Calculated properties

r2SCAN+D3(BJ) run on ordered Ti0.25Zr0.75S0.25Se1.75 (space group P3m1, no. 156) finished: calculated band-gap energy = 0.29 eV
r2SCAN run on Mo3Ta (space group Immm, no. 71) finished: calculated band-gap energy = 0.00 eV
HSE06+D3(BJ) run on ordered SnS1.5Se0.5 (space group P-1, no. 2), -3.6% isotropic strain within the (001) plane finished: calculated band-gap energy = 1.18 eV
r2SCAN run on PtTa2Si2 (space group Immm, no. 71) finished: calculated band-gap energy = 0.00 eV
HSE12 run on PbCoZrLi (space group P4/nmm, no. 129) finished: calculated band-gap energy = 0.00 eV
HSE06 run on Ca2TiO4 (space group I4/mmm) finished: calculated band-gap energy = 3.47 eV
HSE06 run on GaSnBO4 (space group Pnma, no. 62) finished: calculated band-gap energy = 3.93 eV
PBEsol run on AuCd-type PtNb, +3.6% shear, axes [010] and [001] finished: calculated band-gap energy = 0.00 eV; vs experiment: unstrained PtNb (phase not stated): band gap = 0 eV (a metal, no gap)
LDA run on VAsSiO (space group Pmma, no. 51) finished: calculated band-gap energy = 0.00 eV
rSCAN run on Zn2Hg4CdBeTe8 (space group Cm, no. 8), external pressure of 2 GPa finished: calculated band-gap energy = 0.45 eV
SG4 run on CuPtRhTi (space group Pmmm, no. 47), external pressure of 3 GPa finished: calculated band-gap energy = 0.00 eV
MS0 run on MoKBr6 (space group R-3m, no. 166) finished: calculated band-gap energy = 0.41 eV
HSEsol run on AgAu (space group P21/m, no. 11) finished: calculated band-gap energy = 0.00 eV
B1WC run on AuCs5O2Te (space group P4/mmm, no. 123) finished: calculated band-gap energy = 2.35 eV
r2SCANh run on Ta2VO6 (space group P42/mnm), +2% biaxial strain in the (100) plane, other dimensions held (remark: not the ground state) finished: calculated band-gap energy = 1.13 eV
HISS run on C14H12F12I2N2 (space group P-1, no. 2), external pressure of 6 GPa finished: calculated band-gap energy = 5.51 eV